binary-encounter-Bethe (BEB) theory on Hartree-Fock orbitals with an ωB97M-V threshold gives gaseous Zr(NEtMe)3 (name: tris(ethylmethylamido)zirconium) (remark: not checked against measurements; Hartree-Fock's electronic state may differ from DFT's) an electron-impact total ionization cross section (TICS) at 50 eV of 34.0 Å², an electron-impact total ionization cross section (TICS) at 70 eV of 36.0 Å², an electron-impact total ionization cross section (TICS) at 100 eV of 35.1 Å², an electron-impact total ionization cross section (TICS) at 200 eV of 27.8 Å², an electron-impact total ionization cross section (TICS) at 500 eV of 16.3 Å² and an electron-impact total ionization cross section (TICS) at 1000 eV of 9.88 Å².
binary-encounter-Bethe (BEB) theory on Hartree-Fock orbitals with an ωB97M-V threshold gives gaseous Al(MeCp) (name: (methylcyclopentadienyl)aluminium) (remark: not checked against measurements) an electron-impact total ionization cross section (TICS) at 50 eV of 16.3 Å², an electron-impact total ionization cross section (TICS) at 70 eV of 16.7 Å², an electron-impact total ionization cross section (TICS) at 100 eV of 15.9 Å², an electron-impact total ionization cross section (TICS) at 200 eV of 12.2 Å², an electron-impact total ionization cross section (TICS) at 500 eV of 7.01 Å² and an electron-impact total ionization cross section (TICS) at 1000 eV of 4.21 Å².
binary-encounter-Bethe (BEB) theory on Hartree-Fock orbitals with an ωB97M-V threshold predicts that gaseous TaF (name: tantalum monofluoride) (remark: not checked against measurements; its ionization threshold is unsure; Hartree-Fock's electronic state may differ from DFT's) has an electron-impact total ionization cross section (TICS) at 50 eV of 6.17 Å², an electron-impact total ionization cross section (TICS) at 70 eV of 6.28 Å², an electron-impact total ionization cross section (TICS) at 100 eV of 6.01 Å², an electron-impact total ionization cross section (TICS) at 200 eV of 4.79 Å², an electron-impact total ionization cross section (TICS) at 500 eV of 2.88 Å² and an electron-impact total ionization cross section (TICS) at 1000 eV of 1.77 Å².
binary-encounter-Bethe (BEB) theory on Hartree-Fock orbitals with an ωB97M-V threshold gives gaseous Mo(CO)4(N2) (name: tetracarbonyl(dinitrogen)molybdenum) (remark: not checked against measurements; its ionization threshold is unsure; Hartree-Fock's electronic state may differ from DFT's) an electron-impact total ionization cross section (TICS) at 50 eV of 16.3 Å², an electron-impact total ionization cross section (TICS) at 70 eV of 18.1 Å², an electron-impact total ionization cross section (TICS) at 100 eV of 18.3 Å², an electron-impact total ionization cross section (TICS) at 200 eV of 15.5 Å², an electron-impact total ionization cross section (TICS) at 500 eV of 9.59 Å² and an electron-impact total ionization cross section (TICS) at 1000 eV of 5.95 Å².
binary-encounter-Bethe (BEB) theory on Hartree-Fock orbitals with an ωB97M-V threshold predicts that gaseous Mo(CO)3(PH3) (name: tricarbonyl(phosphine)molybdenum) (remark: not checked against measurements; Hartree-Fock's electronic state may differ from DFT's) has an electron-impact total ionization cross section (TICS) at 50 eV of 17.0 Å², an electron-impact total ionization cross section (TICS) at 70 eV of 18.2 Å², an electron-impact total ionization cross section (TICS) at 100 eV of 18.0 Å², an electron-impact total ionization cross section (TICS) at 200 eV of 14.6 Å², an electron-impact total ionization cross section (TICS) at 500 eV of 8.79 Å² and an electron-impact total ionization cross section (TICS) at 1000 eV of 5.39 Å².
binary-encounter-Bethe (BEB) theory on Hartree-Fock orbitals with an ωB97M-V threshold predicts that gaseous SiCp (name: (cyclopentadienyl)silicon) (remark: not checked against measurements) has an electron-impact total ionization cross section (TICS) at 50 eV of 14.8 Å², an electron-impact total ionization cross section (TICS) at 70 eV of 15.0 Å², an electron-impact total ionization cross section (TICS) at 100 eV of 14.2 Å², an electron-impact total ionization cross section (TICS) at 200 eV of 10.8 Å², an electron-impact total ionization cross section (TICS) at 500 eV of 6.19 Å² and an electron-impact total ionization cross section (TICS) at 1000 eV of 3.71 Å².
binary-encounter-Bethe (BEB) theory on Hartree-Fock orbitals with an ωB97M-V threshold predicts that gaseous B(NH3) (name: ammineboron) (remark: not checked against measurements) has an electron-impact total ionization cross section (TICS) at 50 eV of 6.39 Å², an electron-impact total ionization cross section (TICS) at 70 eV of 6.34 Å², an electron-impact total ionization cross section (TICS) at 100 eV of 5.89 Å², an electron-impact total ionization cross section (TICS) at 200 eV of 4.42 Å², an electron-impact total ionization cross section (TICS) at 500 eV of 2.50 Å² and an electron-impact total ionization cross section (TICS) at 1000 eV of 1.50 Å².
binary-encounter-Bethe (BEB) theory on Hartree-Fock orbitals with an ωB97M-V threshold gives gaseous Co(CO)2 (name: dicarbonylcobalt) (remark: not checked against measurements; Hartree-Fock's electronic state may differ from DFT's) an electron-impact total ionization cross section (TICS) at 50 eV of 7.26 Å², an electron-impact total ionization cross section (TICS) at 70 eV of 8.09 Å², an electron-impact total ionization cross section (TICS) at 100 eV of 8.31 Å², an electron-impact total ionization cross section (TICS) at 200 eV of 7.31 Å², an electron-impact total ionization cross section (TICS) at 500 eV of 4.76 Å² and an electron-impact total ionization cross section (TICS) at 1000 eV of 3.03 Å².